First-principles data

Calculations on the reaction Mo(cht)(CO)3 → C10H7MoO3* + H* (by C-H scission; Mo(cht)(CO)3 = tricarbonyl(cycloheptatriene)molybdenum) at a full inhibitor layer of aniline (bound by aniline → C6H6N* + ½ H2; 2.0 per nm²) on bare W(110) (1.48 nm² cell) with r2SCAN+rVV10 yield a QTAIM charge of the reacting C atom at the transition state of -0.41 e and a QTAIM charge of the reacting H atom at the transition state of -0.17 e.